Computed values

formula  symmetry  functional  result
ZrNi4Pd  F-43m  r²SCAN  bulk modulus 201 GPa
Hf2Pt2Au  P4/mbm  r²SCAN  states at Fermi level with spin-orbit coupling 0.50 per eV per atom
NaNdS2  R-3m  r²SCAN  distance to the next valence band 0.00 eV
zeolite SSZ-24 (SiO2)  P6/mcc  r²SCAN  hole mass (in the ab plane) 11 m_e; hole mass (along c) 1.2 m_e